| Crystal | Method | Remark | Site-to-site jump frequency per path along the easiest direction at 25 °C [s⁻¹] | Site-to-site jump frequency per path along the easiest direction at 100 °C [s⁻¹] | Site-to-site jump frequency per path along the easiest direction at 250 °C [s⁻¹] | Site-to-site jump frequency per path along the easiest direction at 400 °C [s⁻¹] |
|---|---|---|---|---|---|---|
| adsorbed W monomer on a pseudomorphic Ir double layer on Rh(111) | transition-state theory on r2SCAN+rVV10 with PBEsol's prefactor | not checked against measurements; the program warned about an electronic state; the slab's magnetism may be an artefact; the added element's arrangement is assumed | 34 | 5400 | 1.7e+06 | 4.2e+07 |
| lone Mg adatom on the Ru(0001)-(1×1)-H surface with H at the fcc sites | transition-state theory on r2SCAN+rVV10 | this method missed its lab check on barriers; a lower route may have been missed | 110000 | 4.3e+06 | 2.8e+08 | 2.8e+09 |
| single Mo adatom on Ta(110) with Mn in a quarter of its top layer | transition-state theory on PBEsol | not checked against measurements; the clean slab's structure differs between functionals; the added element's arrangement is assumed | 9.8e-19 | 1.4e-12 | 1.4e-05 | 0.11 |
| individual P atom on the (110) surface of W | transition-state theory on r2SCAN+rVV10 | this method missed its lab check on barriers | 0.0010 | 1.4 | 5300 | 510000 |
| a single W adatom on Cu(111) with Ag in a quarter of its top layer | transition-state theory on RPBE with r2SCAN+rVV10's prefactor | not checked against measurements; the added element's arrangement is assumed | 23000 | 900000 | 5.8e+07 | 5.9e+08 |